Simulation summary

the reaction cyclo[CCCH2CH2CH(O)CCH2CH]* + O* → cyclo[CCCH2CH2CH(O)CCHCH]* + OH* on Ir(100) by rev-vdW-DF2 -> TS C···H distance (bond cleavage) 1.38 Å, hydrogen-oxygen distance in the activated complex (bond being formed) 1.20 Å, absolute value of the transition-state imaginary frequency, frozen slab 1221 1/cm, net Bader charge on the adsorbate in the activated complex -1.48 e, zero-point energy correction to the forward activation energy -0.14 eV
the reaction Ru(cymene)(chd)* + O* → Ru(cyclo[C(C(CH3)2)CHCHC(CH3)CHCH])(chd)* + OH* on Ru(0001) precovered with 5.0 O per nm², 1.59 nm² cell, chd: 1,3-cyclohexadiene, cymene: p-cymene by rev-vdW-DF2 -> TS C···H distance (bond cleavage) 1.66 Å, hydrogen-oxygen distance in the activated complex (bond being formed) 1.03 Å, absolute value of the transition-state imaginary frequency, frozen slab 205 1/cm, net Bader charge on the adsorbate in the activated complex -0.50 e, zero-point energy correction to the forward activation energy -0.19 eV
the reaction Ni(tmeda)Cl2* → Ni(CH3N(CH2)CH2CH2N(CH3)CH3)Cl2* + H* on Al-terminated NiAl(100), tmeda: tetramethylethylenediamine by rev-vdW-DF2 (remark: the program warned about an electronic state; the barrier may be far too high, as the path may not begin at the reactant's lowest pose; it probably has a faster way to split) -> TS C···H distance (bond cleavage) 2.18 Å, absolute value of the transition-state imaginary frequency, frozen slab 150 1/cm, net Bader charge on the adsorbate in the activated complex -2.51 e, zero-point energy correction to the forward activation energy -0.20 eV
the reaction CHOH* → COH* + H* on Rh(100) by rev-vdW-DF2 -> TS C···H distance (bond cleavage) 1.40 Å, absolute value of the transition-state imaginary frequency, frozen slab 306 1/cm, net Bader charge on the adsorbate in the activated complex -0.25 e, zero-point energy correction to the forward activation energy -0.15 eV